DFT results

* cubic Mo2 Ta1 Ti1 (F-43m): r2SCAN elastic constant C44 53.30 GPa, Poisson's ratio (Hill average) 0.365, longitudinal speed of sound in a polycrystal 5.236 km/s, transverse speed of sound in a polycrystal 2.417 km/s, elastic Debye temperature 320.0 K
* rhombohedral Al1 Ga1 N5 Sc3 (R3m): PET-OMat-S (machine-learned potential) elastic constant C44 108.8 GPa, Poisson's ratio (Hill average) 0.239, longitudinal speed of sound in a polycrystal 8.757 km/s, transverse speed of sound in a polycrystal 5.126 km/s, elastic Debye temperature 771.1 K